Ce on Mg's site in MgAl2O4 spinel [Fd-3m] was studied in DFT-r2SCAN, where its net atomic charge of Ce from Bader analysis, defect charge state +2 equals 2.39 e, its net atomic charge of Ce from Bader analysis, defect charge state +1 equals 2.08 e and its net atomic charge of Ce from Bader analysis, defect charge state 0 equals 1.70 e.